First-principles data

monoclinic GaInO3(001) slab (space group C2/m, No. 12), 11.9 Å film | DFT (r2SCAN) (remark: doubtful: it includes the strain energy of another functional's geometry) | surface energy 1.59 J/m²